Computed values

YSc₂In₃Se₆ (space group C2/m)
functional: r²SCAN+rVV10
4d-projected electron count per Y site in the occupied bands: 1.8
3d-projected electron count per Sc site in the occupied bands: 1.6
5s-projected electron count per In site in the occupied bands: 1.8
In 5s-band center vs. VBM (occupied states): -4.07 eV
5p-projected electron count per In site in the occupied bands: 1.0
4p-projected electron count per Se site in the occupied bands: 4.7

EuBi₂O₄Cl (space group P4/mmm)
functional: DFT (r2SCAN)
O quadrupolar coupling constant CQ (absolute value): 4.10 MHz
O NQR frequency ν_NQR (highest line): 1.10 MHz
EFG Vzz (Cl): 0.144 ×10²¹ V/m²
EFG asymmetry parameter η at the Cl site: 0.01
Cl quadrupolar coupling constant CQ (absolute value): 0.284 MHz
Cl NQR frequency ν_NQR (highest line): 0.142 MHz

Cs₂VBr₅ (space group I4mm)
functional: r²SCAN+U+rVV10
effective mass of electrons: 22.00 m_e

Be2PH (space group Pm)
functional: DFT (r2SCAN)
electron density-of-states effective mass: 1.2 m_e
300 K effective density of conduction-band states NC: 3.2e+19 per cm³
splitting between the lowest and second-lowest conduction bands: 0.27 eV
effective mass of a hole (m*h): 0.60 m_e
effective hole mass for density of states calculations: 0.98 m_e
valence-band effective DOS at room temperature: 2.4e+19 per cm³

CaNb2N4 (space group Cmcm)
functional: DFT (r2SCAN)
formation energy from the elements: -1.2 eV atom⁻¹

Mg₂Cu₃Al₂ (space group R-3m)
functional: DFT (r2SCAN)
Al quadrupolar coupling constant CQ (absolute value): 3.70 MHz
Al NQR frequency ν_NQR (highest line): 1.11 MHz

ScRh₂P₂ (space group I4/mmm)
functional: DFT (r2SCAN)
EFG Vzz (Sc): -0.74 ×10²¹ V/m²
EFG asymmetry parameter η at the Sc site: 0.00
Sc quadrupolar coupling constant CQ (absolute value): 3.92 MHz
Sc NQR frequency ν_NQR (highest line): 0.840 MHz
EFG Vzz (Rh): -0.22 ×10²¹ V/m²
EFG asymmetry parameter η at the Rh site: 0.00

Ba₂CuAl (space group R3m)
functional: r²SCAN+rVV10
volume: 38 Å3/atom

Sr₆Bi₃O₂ (space group I4/mmm)
functional: r²SCAN+rVV10
shear modulus G: 18.4 GPa
modulus of elasticity in tension: 48.1 GPa
transverse contraction ratio: 0.31
mass per unit volume: 5.83 g/cm^3
K: 41.7 GPa
universal elastic anisotropy index: 1.7

Y₆RhS₅ (space group C2/m)
functional: DFT (r2SCAN)
electronic density of states at the Fermi level N(EF): 0.54 per eV per atom

C₁₁H₁₁N₃ (space group C2)
functional: hybrid DFT (HSE06)
theoretical bandgap: 2.8 eV

CaCu₆Ga₆ (space group Immm)
functional: DFT (r2SCAN)
volume: 14 Å3/atom

LiReBr6 (space group C2/m)
functional: hybrid DFT (HSE06)
theoretical minimum vertical gap between the valence and conduction bands: 0.11 eV

Ti₂MnFe (space group P4/mmm)
functional: DFT (r2SCAN)
plasma energy ħω_p: 4.98 eV
root-mean-square Fermi velocity: 3.98 ×10⁵ m/s
product of electrical resistivity ρ and carrier mean free path λ: 8.82 ×10⁻¹⁶ Ω m²
lowest plasma frequency ωp: 4.87 eV
highest plasma frequency ωp in any direction: 5.18 eV
ρ0λ along the best axis: 8.68 ×10⁻¹⁶ Ω m²

Th2Cu (space group I4/mcm)
functional: DFT (r2SCAN)
shear modulus G: 30.6 GPa
modulus of elasticity in tension: 80.8 GPa
transverse contraction ratio: 0.32
mass per unit volume: 11.5 g/cm^3
K: 74.7 GPa
universal elastic anisotropy index: 0.17

Sr₄AsS₂ (space group Cmcm)
functional: r²SCAN+rVV10
average atomic basin volume of strontium from Bader analysis: 21.6 Å^3
average atomic basin volume of arsenic from Bader analysis: 49.6 Å^3
average atomic basin volume of sulfur from Bader analysis: 36.2 Å^3